Zr2NbIn in No. 123 | DFT-r2SCAN | per-atom electron population of the occupied In(5p) states 2.4 | mean energy of the filled indium 5p states measured from the Fermi level -2.34 eV
PbCdMn2Br8 in No. 10 | DFT-HSE06 | magnitude of the largest Mn magnetic moment within atomic spheres 4.58 μB